First-principles data

DFT-PBEsol run on rhombohedral LuLiSSe (R-3m) finished: electron band mass = 0.70 mₑ
DFT-PBEsol run on tetragonal AlB2N2P (I-4m2), -3% uniaxial deformation along [110] (remark: without LO-TO splitting) finished: top zone-centre optical mode = 949 1/cm
DFT-r2SCAN run on tetragonal intermetallic Ta5Ni2 (I4/mmm), fixed Ta5Pd2 cell finished: calculated Eg = 0.0 eV
DFT-HSE06 run on rhombohedral intermetallic YNi2Ga (R-3m) finished: elastic Debye temperature θD = 329.4 K
MACE-MPA-0 (machine-learned potential) run on cubic titanium platinum nitride (Ti3PtN) (Pm-3m) finished: Hill-averaged shear modulus GH = 72.15 GPa, E_VRH = 192.3 GPa, elastic constant C11 = 296.6 GPa, elastic constant C12 = 138.5 GPa, elastic constant C44 = 67.88 GPa, VRH Poisson's ratio = 0.332
B1WC run on Na2SrO2 (P-3m1) finished: calculated Eg = 4.0 eV
PET-OMAD-S (machine-learned potential) run on NbW (Cmmm) finished: bulk modulus B = 217 GPa
PBE0-1/3 run on orthorhombic ordered Hg0.5Zn0.5Se0.5Te0.5 (I2_12_12_1), 8 GPa finished: frequency of the lowest Γ-point optical mode (negative values denote imaginary frequencies) = 11.71 1/cm
DFT-r2SCAN run on orthorhombic Nb3VCN2 (Immm) finished: D_calc = 7.596 g/cm3, mean distance to the closest neighbouring atom = 2.084 Å, cell parameter a = 4.339 Å, lattice parameter b = 4.399 Å, lattice parameter c = 8.468 Å, mean V-site bond distance (CN = 4) = 2.110 Å
DFT-PBEsol run on monoclinic intermetallic Y2Cu3Zn (Cm) finished: D(E) averaged from about 0.2 eV below to about 0.2 eV above EF = 0.661 states/eV per atom, Hill-averaged shear modulus GH = 21.74 GPa, E_VRH = 60.36 GPa, ħω_p (directional average) = 4.018 eV, ρ × λ (directional average) = 13.70 10⁻¹⁶ Ω m², VRH Poisson's ratio = 0.388
MS-B86bl run on Sr3Ga2O6 (I4/mmm) finished: calculated Eg^dir = 2.278 eV
DFT-r2SCAN run on rhombohedral MgGeS2 (R-3m) (remark: without LO-TO splitting) finished: top zone-centre optical mode = 277 1/cm